1. monoclinic ZrO2 (space group P21/c), F on O's site next to Sr on Zr's site, charge 0, spin 1/2, on the O site with 3 Zr at a mean 2.09 Å, about C1 symmetry, nucleus: Zr with 7 O at 1.99 to 2.37 Å, 2.12 Å from the atom with the most spin: r²SCAN on HSE06 geometries (remark: this charge is never the stable one) quadrupole interaction constant eQV_zz/h for zirconium-91 -44.2 MHz, Voronoi spin population of the atom -0.013 electrons